{"compound": "isolated B atom on pristine Pnma-NiSi(010) (b < a, c)", "method": "r²SCAN+rVV10", "remark": "not checked against measurements; it lies within the top layers, so is no ordinary adatom; probably depends on the cell's size; the thin slab distorts; the surface is metastable, as it has a lower form", "adatom binding energy relative to the free atom (negative = bound) [eV]": -6.042}
{"compound": "a-InZnO (In:Zn = 2:1)", "system": "Zn atom (bonded to 4 O at 1.89 to 2.02 Å), melt-quench model no. 4, without defects", "method": "DFT-r2SCAN", "remark": "such values missed their lab check; a learned potential made the glass", "⁶⁷Zn quadrupolar coupling constant C_Q [MHz]": 21.4, "electric-field-gradient (EFG) asymmetry η": 0.51}
{"compound": "monoclinic ZrO2", "space_group": "P21/c", "system": "Cl on O's site next to Y on Zr's site, charge -1, spin 1/2, on the O site with 3 Zr at a mean 2.09 Å, about C1 symmetry, nucleus: O with 4 Zr at 2.15 to 2.29 Å, 3.76 Å from the atom with the most spin", "method": "DD-PBE0 on HSE06 geometries", "¹⁷O Fermi contact term [MHz]": -0.67, "electron–nuclear dipolar coupling constant T for ¹⁷O (A∥ = A_iso + 2T) [MHz]": -2.40, "¹⁷O C_Q [MHz]": -0.46, "local spin population from Voronoi analysis [electrons]": 0.023}
{"compound": "2H-MoS2", "system": "substitutional Cl on the S site paired with substitutional Ta on the Mo site, 2H polytype, at the measured lattice, charge 0, atom: Cl with 2 Mo at 2.47 Å, 1 Ta at 2.50 Å and 5 S at 3.17 to 3.19 Å, part of the defect", "method": "r²SCAN ΔSCF", "remark": "such values missed their lab check, which had only other elements", "Cl 2p binding energy minus that of chlorine substituting for sulfur in charge state +1 [eV]": -0.42, "initial-state term of ΔE_B(Cl 2p) (reference: Cl on the S site, defect charge +1) [eV]": -0.51, "final-state contribution to the Cl 2p core-level shift relative to Cl on the S site in charge state +1 [eV]": 0.09}